Simulation summary

Crystal & Symmetry & Case & Functional & Remark & Mean electronic relative permittivity & Long-wavelength refractive index (mean over directions) \\
\hline
trigonal PbRaSeO$_6$ & P312 & at the lattice parameters of RaPbTeO$_6$ & PBEsol & doubtful & 4.473 & 2.115 \\